First-principles data

underdense amorphous InGaZnO$_{4}$ of density 5.53 g/cm³, In atom (bonded to 5 O; 3.81 Å from the defect) at interstitial H (charge -1; as H on metal; nearest metals In at 2.0 Å, In at 2.0 Å, Zn at 2.4 Å, Zn at 2.9 Å and In at 3.1 Å) | LAK on r²SCAN geometries (remark: such values missed their lab check, which had only other elements; a learned potential made the glass; usually not the lowest form at this charge) | quadrupole coupling C_Q of ¹¹⁵In: 193 MHz